Computed values

When NaLiAg₂I₄ (space group I4̄) is calculated with r2SCAN+rVV10, the size of the Li NMR quadrupolar coupling C_Q is 0.012 MHz, the highest NQR transition frequency for Li is 0.006 MHz, the principal component of the electric field gradient at the iodine site is -14.2 ×10²¹ V/m², the iodine electric field gradient (EFG) asymmetry parameter is 0.82, the size of the I NMR quadrupolar coupling C_Q is 237 MHz and the highest NQR transition frequency for I is 64.4 MHz. We ran r2SCAN+rVV10 on SrNiSb (space group P63/mmc) and found that its size of the Ni NMR quadrupolar coupling C_Q is 2.79 MHz, its highest NQR transition frequency for Ni is 1.39 MHz, its principal component of the electric field gradient at the antimony site is -0.88 ×10²¹ V/m², its antimony electric field gradient (EFG) asymmetry parameter is 0.00, its size of the Sb NMR quadrupolar coupling C_Q is 11.5 MHz and its highest NQR transition frequency for Sb is 3.45 MHz. We ran r2SCAN on Rb2CoAgH6 (space group P-3m1) and found that its size of the Co NMR quadrupolar coupling C_Q is 15.5 MHz, its highest NQR transition frequency for Co is 3.32 MHz, its principal component of the electric field gradient at the silver site is -21.2 ×10²¹ V/m², its silver electric field gradient (EFG) asymmetry parameter is 0.00, its principal component of the electric field gradient at the hydrogen site is 0.95 ×10²¹ V/m² and its hydrogen electric field gradient (EFG) asymmetry parameter is 0.12. We ran r2SCAN+U on Sr₂YbMoO₆ (space group P2₁/c) and found that its size of the Mo NMR quadrupolar coupling C_Q is 4.37 MHz and its highest NQR transition frequency for Mo is 1.28 MHz. When RbLi2Mg2F7 (space group I4/mmm) is calculated with r2SCAN, the size of the Li NMR quadrupolar coupling C_Q is 0.027 MHz, the highest NQR transition frequency for Li is 0.013 MHz, the principal component of the electric field gradient at the magnesium site is -0.176 ×10²¹ V/m², the magnesium electric field gradient (EFG) asymmetry parameter is 0.00, the size of the Mg NMR quadrupolar coupling C_Q is 0.848 MHz and the highest NQR transition frequency for Mg is 0.254 MHz. When Rb₂AgCuBr₄Cl₂ (space group I4/mmm) is calculated with r2SCAN+U+rVV10, the size of the Br NMR quadrupolar coupling C_Q is 345 MHz, the highest NQR transition frequency for Br is 173 MHz, the principal component of the electric field gradient at the chlorine site is 18.7 ×10²¹ V/m², the chlorine electric field gradient (EFG) asymmetry parameter is 0.00, the size of the Cl NMR quadrupolar coupling C_Q is 37.0 MHz and the highest NQR transition frequency for Cl is 18.5 MHz. We ran r2SCAN on Hf₂CuIn (space group I4/mmm) and found that its size of the In NMR quadrupolar coupling C_Q is 6.54 MHz and its highest NQR transition frequency for In is 1.09 MHz. We ran r2SCAN on CuZnSb₂ (space group Amm2) and found that its size of the Zn NMR quadrupolar coupling C_Q is 14.5 MHz and its highest NQR transition frequency for Zn is 4.25 MHz. We ran r2SCAN on Ir2InB (space group Imm2) and found that its size of the B NMR quadrupolar coupling C_Q is 0.497 MHz and its highest NQR transition frequency for B is 0.249 MHz. We ran r2SCAN+U on lanthanum titanium trioxide (space group R3̄c) and found that its size of the Ti NMR quadrupolar coupling C_Q is 35.9 MHz, its highest NQR transition frequency for Ti is 7.70 MHz, its principal component of the electric field gradient at the oxygen site is 1.24 ×10²¹ V/m², its oxygen electric field gradient (EFG) asymmetry parameter is 0.12, its size of the O NMR quadrupolar coupling C_Q is 0.770 MHz and its highest NQR transition frequency for O is 0.230 MHz. When K₄IBr₂Cl (space group Imma) is calculated with r2SCAN+rVV10, the size of the Cl NMR quadrupolar coupling C_Q is 1.51 MHz and the highest NQR transition frequency for Cl is 0.765 MHz. We ran r2SCAN+U on K2NiF4-type SrLaCoO₄ (space group I4mm) and found that its size of the La NMR quadrupolar coupling C_Q is 42.0 MHz, its highest NQR transition frequency for La is 9.00 MHz, its principal component of the electric field gradient at the cobalt site is -0.56 ×10²¹ V/m², its cobalt electric field gradient (EFG) asymmetry parameter is 0.00, its size of the Co NMR quadrupolar coupling C_Q is 5.73 MHz and its highest NQR transition frequency for Co is 1.23 MHz. We ran r2SCAN on CaPd2Ge (space group Pnma) and found that its size of the Pd NMR quadrupolar coupling C_Q is 93.0 MHz, its highest NQR transition frequency for Pd is 25.8 MHz, its principal component of the electric field gradient at the germanium site is 4.76 ×10²¹ V/m², its germanium electric field gradient (EFG) asymmetry parameter is 0.07, its size of the Ge NMR quadrupolar coupling C_Q is 22.6 MHz and its highest NQR transition frequency for Ge is 3.76 MHz. When CrTa₂F₁₂ (space group P1̄) is calculated with r2SCAN+U+rVV10, the size of the Ta NMR quadrupolar coupling C_Q is 910 MHz and the highest NQR transition frequency for Ta is 192 MHz. When Ba₂CrTaO₆ (space group Fm3̄m) is calculated with r2SCAN+U, the size of the Cr NMR quadrupolar coupling C_Q is 0.105 MHz, the highest NQR transition frequency for Cr is 0.053 MHz, the principal component of the electric field gradient at the tantalum site is -0.061 ×10²¹ V/m², the tantalum electric field gradient (EFG) asymmetry parameter is 0.00, the size of the Ta NMR quadrupolar coupling C_Q is 4.68 MHz and the highest NQR transition frequency for Ta is 1.00 MHz. We ran r2SCAN+rVV10 on NaLiCaI₄ (space group Imma) and found that its size of the Li NMR quadrupolar coupling C_Q is 0.033 MHz, its highest NQR transition frequency for Li is 0.018 MHz, its principal component of the electric field gradient at the calcium site is -0.85 ×10²¹ V/m², its calcium electric field gradient (EFG) asymmetry parameter is 0.06, its size of the Ca NMR quadrupolar coupling C_Q is 0.839 MHz and its highest NQR transition frequency for Ca is 0.180 MHz. We ran r2SCAN on Sr2Ni4InAs3 (space group P-4m2) and found that its size of the In NMR quadrupolar coupling C_Q is 262 MHz and its highest NQR transition frequency for In is 43.7 MHz. We ran r2SCAN+rVV10 on KCaAcBr6 (space group P-31c) and found that its size of the Ca NMR quadrupolar coupling C_Q is 0.066 MHz, its highest NQR transition frequency for Ca is 0.014 MHz, its principal component of the electric field gradient at the actinium site is 8.02 ×10²¹ V/m², its actinium electric field gradient (EFG) asymmetry parameter is 0.00, its principal component of the electric field gradient at the bromine site is -6.78 ×10²¹ V/m² and its bromine electric field gradient (EFG) asymmetry parameter is 0.03. We ran r2SCAN on BaRuN3 (space group Cmcm) and found that its size of the Ru NMR quadrupolar coupling C_Q is 28.8 MHz and its highest NQR transition frequency for Ru is 8.02 MHz. When KH2PO3S (space group Cm) is calculated with r2SCAN, the size of the S NMR quadrupolar coupling C_Q is 30.1 MHz and the highest NQR transition frequency for S is 15.1 MHz. We ran r2SCAN on MgHfRh₂Ga₂ (space group P3̄m1) and found that its size of the Ga NMR quadrupolar coupling C_Q is 51.9 MHz and its highest NQR transition frequency for Ga is 26.0 MHz. When C₁₂H₈CuIN₂ (space group P1̄) is calculated with r2SCAN+rVV10, the size of the I NMR quadrupolar coupling C_Q is 549 MHz and the highest NQR transition frequency for I is 161 MHz. When MoNi₂Pd (space group P4/mmm) is calculated with r2SCAN, the size of the Ni NMR quadrupolar coupling C_Q is 1.62 MHz, the highest NQR transition frequency for Ni is 0.809 MHz, the principal component of the electric field gradient at the palladium site is 1.85 ×10²¹ V/m², the palladium electric field gradient (EFG) asymmetry parameter is 0.00, the size of the Pd NMR quadrupolar coupling C_Q is 29.5 MHz and the highest NQR transition frequency for Pd is 8.84 MHz. We ran r2SCAN+rVV10 on iodine(I) bromide (space group Cmcm) and found that its size of the Br NMR quadrupolar coupling C_Q is 359 MHz and its highest NQR transition frequency for Br is 187 MHz.